Calculated properties

* ZnTe (space group F-43m), Rh on Zn's site: HSE06 nearest-neighbour distance d_NN of Rh (neighbour: Te), charge +1 2.57 angstrom, displacement of Rh from the lattice site in charge state +1 0.04 angstrom, nearest-neighbour distance d_NN of Rh (neighbour: Te), charge 0 2.61 angstrom, displacement of Rh from the lattice site in charge state 0 0.06 angstrom, nearest-neighbour distance d_NN of Rh (neighbour: Te), charge -1 2.59 angstrom, displacement of Rh from the lattice site in charge state -1 0.25 angstrom